First-principles data

1. carbon dioxide-III [Cmce, orthorhombic]: r2SCAN+D4 hole mass (harmonic mean over directions) 2.720 m_e